Computed values

Within DFT (r2SCAN), AsCoGa (F-43m) is found to have a density of 7.66 g/cc, an energy above the convex hull of competing phases of 180 meV per atom, a cohesive energy per atom of 3.60 eV atom⁻¹ and a density of states at the Fermi level of 0.48 per eV per atom.

Within DFT (r2SCAN), the (1-11) surface of Y2AgBiAl2Ti2O12 (P1) is found to have a surface energy γ of 1.30 J m⁻².

Within r2SCAN+rVV10, MgZnSb4 (P21/c) is found to have a modulus of rigidity of 16 GPa and a Young modulus of 43 GPa.

The (112) surface of C4LaY2 (C2/m) was studied in r2SCAN+rVV10, where its electron work function equals 2.68 eV.

Within DFT (r2SCAN), Li7NaS4Se4Zn4 (P3m1) is found to have a magnetization M of 0.00 Bohr magnetons per atom.

The (10-11) surface of CaPb5 (P-3m1) was studied in DFT (r2SCAN), where its surface energy γ equals 0.40 J m⁻².

Within r2SCAN+D4, Zr2AsTe2 (R-3m) is found to have a modulus of rigidity of 26 GPa and a Young modulus of 63 GPa.

Within DFT (r2SCAN), SiTaTc (Ima2) is found to have a compression modulus of 255 GPa.

Within r2SCAN+rVV10, CsKSb (Pnma) is found to have a BTE-calculated LTC along the a axis at room temperature using r2SCAN of 0.38 W/m-K, a κph(300 K) parallel to b from the Peierls–Boltzmann equation at the r²SCAN level of 0.43 W/m-K, a c-axis lattice thermal conductivity at room temperature from the Boltzmann transport equation with r2SCAN of 0.47 W/m-K, a phonon mean free path at 50% cumulative lattice thermal conductivity at room temperature (BTE, r2SCAN) of 14.6 nm, an average lattice thermal conductivity κL at room temperature without isotope scattering (Boltzmann transport equation, r2SCAN) of 0.43 W/m-K and a four-phonon scattering fraction for heat-carrying modes at room temperature from the Boltzmann transport equation with r2SCAN of 13.3 %.

Within DFT (r2SCAN), CdInPS (P3m1) (temperature: 300) is found to have a lattice thermal conductivity along the most conductive direction at room temperature (BTE, r2SCAN) of 20.15 W/m-K, an average lattice thermal conductivity κL at room temperature without isotope scattering (Boltzmann transport equation, r2SCAN) of 20.52 W/m-K, a four-phonon scattering fraction for heat-carrying modes at room temperature from the Boltzmann transport equation with r2SCAN of 23.4 %, a phonon mean free path at 50% cumulative lattice thermal conductivity at room temperature (BTE, r2SCAN) of 258.7 nm, a BTE-calculated LTC along the a axis at room temperature using r2SCAN of 20.15 W/m-K and a κph(300 K) parallel to b from the Peierls–Boltzmann equation at the r²SCAN level of 20.15 W/m-K.

Within r2SCAN+rVV10, Bi2Se4Sr (R-3m) is found to have a theoretical band gap of 0.95 eV.

rocksalt CNb (Fm-3m) was studied in DFT (r2SCAN), where its modulus of rigidity equals 215 GPa and its Young modulus equals 524 GPa. In the lab, it shows a shear modulus of 188 GPa (B1, 300 K) and a Young's modulus of 580 GPa.

SbSe3Si (P21/c) was studied in HSE06+D3, where its magnetization M equals 0.00 Bohr magnetons per atom.

B6GeN6Sb2Te (P3) was studied in hybrid DFT (HSE06), where its theoretical band gap equals 0.71 eV.

Within DFT (r2SCAN), the (111) surface of PbSr2 (Fm-3m) is found to have a surface energy γ of 0.40 J m⁻².

Within anisotropic Eliashberg theory in PBEsol, As2Nb3Te2 (P-3m1) is found to have a superconducting critical temperature Tc (anisotropic Migdal–Eliashberg) of 3.4 K.

Within AMSET without the carriers' screening of phonons (r2SCAN's bands fitted to HSE06's, with spin-orbit coupling), AsS3Tl3 (R3m) (temperature: 600, bands: hse06, carriers: electrons, doping: 19) is found to have a thermoelectric power from AMSET for 10¹⁹ electrons/cm³ at 600 K of -419 μV K⁻¹, an AMSET power factor at 600 K and optimal electron doping of 11.8 μW/(cm K²), an AMSET-calculated best-axis power factor (PF) at 600 K, maximized over electron concentration of 22.6 μW/(cm K²), a ratio of the maximum n-type power factor along the best axis to the worst-axis power factor at the same carrier concentration (AMSET, 600 K) of 3.6 and a peak dimensionless figure of merit for electron carriers at 600 K with an assumed phonon thermal conductivity κph of 0.48.

AsBiO4 (P21/m) was studied in DFT (r2SCAN), where its ε_inf equals 4.17.

Within a learned potential, harmonic, on a structure that the potential relaxed and DFT didn't, Cr3GeB4 (P-6m2) is found to have a lowest zone-center optical phonon frequency (MLIP, imaginary shown as negative) of 139 cm⁻¹, a highest Γ-point phonon frequency without LO-TO splitting (machine-learning potential) of 947 cm⁻¹, a lowest phonon frequency at cell-doubling wavevectors from a machine-learning potential (negative if imaginary) of 79 cm⁻¹, a most negative phonon frequency (MLIP, 0 if no imaginary modes) of 0 cm⁻¹, a highest phonon wavenumber calculated with a machine-learning force field of 985 cm⁻¹ and a first moment of the normalised phonon DOS from a machine-learned potential of 451 cm⁻¹.

Within DFT (r2SCAN), HfMo6S8 (R-3) is found to have a magnetization M of 0.00 Bohr magnetons per atom.

BaS4SnZn (Ama2) was studied in TASK, where its theoretical Eg,dir^TASK − Eg,fund^TASK equals 0.19 eV.

Ge2NdNi (Cmcm) was studied in DFT (r2SCAN), where its r.m.s. velocity on the Fermi surface equals 5.65 10⁵ m/s and its intermediate-to-minimum plasma frequency ratio equals 1.4.

Hf3O16V4 (P-1) (temperature: 300) was studied in hybrid DFT (HSE06), where its HSE06 BTE lattice thermal conductivity κL in the best-conducting direction at room temperature equals 2.23 W/m-K, its isotropic average of κl at room temperature in the absence of isotopic disorder (HSE06 Boltzmann transport calculation) equals 2.04 W/m-K, its relative weight of the four-phonon channel in the scattering of phonons that carry heat, from HSE06-based Boltzmann transport at room temperature equals 5.8 %, its HSE06 BTE mean free path Λ50 at 50% thermal conductivity accumulation at room temperature equals 16.1 nm, its κph(300 K) along a from HSE06 Boltzmann transport calculations equals 2.08 W/m-K and its BTE-calculated LTC along the b axis at room temperature using HSE06 equals 1.85 W/m-K.

Within HSE06 with spin-orbit coupling where it matters, over all directions, Ag2CdGeSe2Te2 (C2) is found to have an electron effective mass of 0.11 m_0.